- Si (Fd-3m), interstitial Cr at the perfect 60° dislocation, Burgers vector 1/2⟨110⟩, line along ⟨110⟩, glide plane (111), core structure: glide set, with a 5/7 ring and its core atoms paired along the line, one defect per 15.4 Å of line: HSE06 on r2SCAN geometries (remark: the same calculation in r2SCAN missed its lab check) dislocation binding energy of the defect with charge +1, positive if attractive 0.66 eV